First-principles data

We ran transition-state theory on rev-vdW-DF2//r2SCAN+rVV10 on MoOF4 adsorbed on a full inhibitor layer of acetylacetone (enol) (bound by Hacac → C5H7O2* + ½ H2; 3.3 per nm²) on bare molybdenum(110) (lateral cell area: 1.54 nm²) (remark: not checked against measurements; each molecule is taken to wait as the bound ion; the adsorbed precursor is ionized, so this holds only at about one per cell; with estimated vibrations) and found that its activation energy for molecular desorption from the Arrhenius equation at 400 °C is 0.95 eV, its lg(k_des/s⁻¹), molecular desorption, T = 250 °C is 6.7, its lg(k_des/s⁻¹), molecular desorption, T = 400 °C is 8.8 and its lg(k_des/s⁻¹), molecular desorption, T = 550 °C is 10.1. We ran rev-vdW-DF2 on r2SCAN+rVV10 geometries on one Kr atom in SiO2 (amorphous, ordinary density, from bond switching) (at the migration bottleneck of one glass model, inside a ring with 8 Si and 8 O members, centred 2.04 Å from the nearest atom before gas insertion, tightest contact 2.70 Å from guest Kr to host O) (remark: the same calculation in r2SCAN+rVV10 missed its lab check on average over such films; the glass is a bond-switching model) and found that its ETS − E_gas for permeation (TS: highest point of the easiest path through the glass, gas: free-gas reference state) is 1.72 eV and its ETS − E_min for diffusion (TS: highest point of the easiest path through the glass, min: lowest-energy site) is 1.96 eV. We ran ωB97M-V/C-PCM//B3LYP-D4 on H3PO4 attack on a GeH2(SiH3)-OH cluster representing SiGe with Ge–O bond rupture in aqueous medium (associative attack at 1 molar etchant, with 3 more water molecules included explicitly) (remark: this method missed its lab check) and found that its Gibbs free energy barrier at 25 °C (largest rise from the reactants or any preceding minimum) is 50.8 kJ/mol and its log₁₀(k_TST/s⁻¹) per bond (25 °C, [etchant] = 1 M) is 3.9. We ran hybrid DFT (HSE06) on regular O atom near the a-SiO2/a-InGaZnO4 interface (model 2) (6.6 Å into the amorphous InGaZnO4 from interface 1, total charge +1, reaction: O-H → H on another O, sought towards the channel's middle) (remark: one path at one site in one model; not checked against measurements) and found that its activation barrier in the forward direction is 0.31 eV, its activation energy for the reverse reaction, Ea,r is 2.17 eV and its reaction energy is -1.86 eV. We ran DFT (r2SCAN) on an O atom (bonded to 2 In and 1 Ga; 2.83 Å from the defect) at an O vacancy holding two H (charge 0; as two H on metals; the missing O was bonded to 1 In, 1 Ga and 1 Zn; nearest metals Ga at 1.8 Å, Zn at 2.2 Å, In at 2.3 Å, Zn at 2.8 Å and Ga at 3.6 Å) in InGaZnO4 (amorphous) (remark: not checked against measurements; a learned potential made the glass; includes a lasting rearrangement of the glass; with the core hole its sign may differ) and found that its O 1s BE shift (initial state only) vs. mean O BE of the defect-free film is 0.41 eV and its initial-state contribution to the O 1s binding energy shift, referenced to the same atom with no defect present is -0.02 eV. When an O atom (bonded to 3 In and 1 Ga; 3.56 Å from the defect) at interstitial H (charge -1; as a hydroxyl; nearest metals In at 2.7 Å, In at 2.7 Å, In at 3.0 Å, In at 3.3 Å and In at 3.5 Å) in a-InGaZnO (In:Ga:Zn = 3:1:1) is calculated with DFT (r2SCAN) (remark: such values missed their lab check; a learned potential made the glass; it may ionize in a larger cell; metals trap two of the electrons, and in HSE06 such forms are almost never as stable as charge +1), the ¹⁷O QCC (C_Q) is -2.47 MHz and the quadrupolar asymmetry parameter ηQ is 0.71. When one CO2 molecule in amorphous SiO2 network averaging 1/6 OH group per Si atom (model stoichiometry Si36O75H6) (energetically preferred site in one glass model, centered 2.92 Å from the nearest atom of the unperturbed network, closest approach O–H at 2.23 Å, guest at rest) is calculated with r2SCAN+rVV10 (remark: the glass is a bond-switching model), the 7th highest harmonic frequency of the guest (host atoms fixed) is 70 cm-1, the 8th highest harmonic frequency of the guest (host atoms fixed) is 60 cm-1 and the 9th highest harmonic frequency of the guest (host atoms fixed) is 50 cm-1. We ran r2SCAN-D4//ωB97X-D3(BJ) on the post-reactive complex in the gas-phase reaction of RuF5 with N2H4 to give Ru(NH2NH)F4 and HF (spin-3/2 state) (remark: not checked against measurements; spin-contaminated) and found that its relative enthalpy at 298 K (vs. separated reactants) is -191.7 kJ/mol. When the gas-phase reaction Hf(NEt2)4 + NH3 → Hf(NH2)(NEt2)3 + HNEt2 is calculated with PBE0-D3(BJ) (remark: not checked against measurements), the ΔH_rxn at 298 K is 3.2 kJ/mol and the entropy change of the reaction at 298 K and 1 bar is 42 J/(mol K). When BF3(ads) on a-Al2O3, OH site density 7.2 /nm² (intact molecule, surface coverage 0.90 nm^-2) is calculated with r2SCAN+rVV10 (remark: not checked against measurements; one small patch, and a learned potential made the glass; the surface is metastable, as it has a lower form; a bond of the surface opens), the E_slab+ads − E_slab − E_ads,free is -1.81 eV. When tetrakis(ethylmethylamido)hafnium adsorbed on a full inhibitor layer of 3-hexyne (bound by hexyne → C6H9* + ½ H2; 2.7 per nm²) on bare Cu(111) (1.48 nm² cell, gas at 10 Pa) is calculated with transition-state theory on r2SCAN+rVV10 (remark: not checked against measurements; with estimated vibrations), the log10(equilibrium coverage) of the molecularly adsorbed species at 250 °C, as a fraction of sites and with reactions neglected is -9.7. We ran binary-encounter-Bethe (BEB) theory on Hartree-Fock orbitals with an ωB97M-V threshold on gaseous CF3OO (name: trifluoromethylperoxyl radical) (remark: not checked against measurements) and found that its incident electron energy at maximum ionization cross section is 124 eV.